polar orthorhombic (Pca2_1) ZrO2, La on 6.25% of cation sites, Gd on 6.25% of cation sites, compensating O vacancies on 3.12% of O sites, fully relaxed, one Zr28La2Gd2O62 special quasirandom structure (SQS), single-domain, x_1 along the long axis and x_3 along P, with P referenced to fluorite by DFT-PBEsol (remark: not checked against measurements; the polar phase is strongly distorted; functionals disagree widely) → e33 piezoelectric coefficient 0.31 C/m2
vacancy-compensated Y-doped Pca2₁ Hf0.5Zr0.5O2, Y on 6.25% of cation sites and vacancies on 1.56% of O sites, (001) layer strained biaxially by 0%, random alloy modelled by a single Hf15Zr15Y2O63 SQS, no domain walls, long axis as 1 and polarization direction as 3, fluorite taken as the nonpolar reference by r²SCAN+rVV10 (remark: not checked against measurements) → e33 piezoelectric coefficient -1.42 C/m2, e31 piezoelectric coefficient -1.28 C/m2, e32 piezoelectric coefficient -1.56 C/m2, e15 piezoelectric coefficient -0.18 C/m2, e24 piezoelectric coefficient 0.65 C/m2
wurtzite AlN doped with In (16.7% of all cation sites), with the dopants filling adjacent c-planes in sequence, fully relaxed Al40In8N48 supercell, single-domain by hybrid DFT (HSE06) (remark: not checked against measurements) → e33 piezoelectric coefficient 1.31 C/m2, e31 piezoelectric coefficient -0.56 C/m2, e15 piezoelectric coefficient -0.38 C/m2, e31,f piezoelectric coefficient of a substrate-clamped film -0.94 C/m2
polar orthorhombic (Pca2_1) HfO2, Y on 12.5% of cation sites, Si on 6.25% of cation sites, compensating O vacancies on 3.12% of O sites, fully relaxed, one Hf26Y4Si2O62 special quasirandom structure (SQS), single-domain, x_1 along the long axis and x_3 along P, with P referenced to fluorite by hybrid DFT (HSE06) (remark: not checked against measurements; the polar phase is strongly distorted; functionals disagree widely) → e33 piezoelectric coefficient -1.41 C/m2
polar orthorhombic (Pca21) HfO2 with Al on 6.25% of the cation sites and compensating vacancies on 1.56% of the O sites, with the dopants filling adjacent cation planes in turn, normal to the polar phase's b axis, stress-free, Hf30Al2O63 cell, single domain, axis 1 the long one and 3 along the polarization as counted from fluorite by DFT (r2SCAN) (remark: not checked against measurements) → e33 piezoelectric coefficient -1.58 C/m2, e31 piezoelectric coefficient -2.47 C/m2, e32 piezoelectric coefficient -1.49 C/m2, e15 piezoelectric coefficient -0.39 C/m2, e24 piezoelectric coefficient 0.62 C/m2
polar orthorhombic (Pca2_1) ZrO2, Y on 3.12% of cation sites, Ga on 3.12% of cation sites, compensating O vacancies on 1.56% of O sites, fully relaxed, one Zr30YGaO63 special quasirandom structure (SQS), single-domain, x_1 along the long axis and x_3 along P, with P referenced to fluorite by DFT (LDA) (remark: not checked against measurements) → e33 piezoelectric coefficient -1.38 C/m2, e31 piezoelectric coefficient -0.29 C/m2, e32 piezoelectric coefficient -1.48 C/m2, e15 piezoelectric coefficient 0.01 C/m2, e24 piezoelectric coefficient 0.91 C/m2
wurtzite AlN with Lu on 33.3% of the cation sites, (0001) film at 0% biaxial strain, one quasi-random Al32Lu16N48 cell, single domain by DFT (LDA) (remark: not checked against measurements) → e33 piezoelectric coefficient 2.35 C/m2, e31 piezoelectric coefficient -0.77 C/m2, e15 piezoelectric coefficient -0.32 C/m2, e31,f piezoelectric coefficient of a substrate-clamped film -2.22 C/m2
vacancy-compensated La-doped Pca2₁ Hf0.5Zr0.5O2, La on 12.5% of cation sites and vacancies on 3.12% of O sites, (001) layer strained biaxially by +2%, random alloy modelled by a single Hf14Zr14La4O62 SQS, no domain walls, long axis as 1 and polarization direction as 3, fluorite taken as the nonpolar reference by DFT (r2SCAN) (remark: not checked against measurements; the polar phase is strongly distorted) → e33 piezoelectric coefficient -1.32 C/m2, e31 piezoelectric coefficient -2.31 C/m2, e32 piezoelectric coefficient -2.00 C/m2, e15 piezoelectric coefficient -0.15 C/m2, e24 piezoelectric coefficient 0.34 C/m2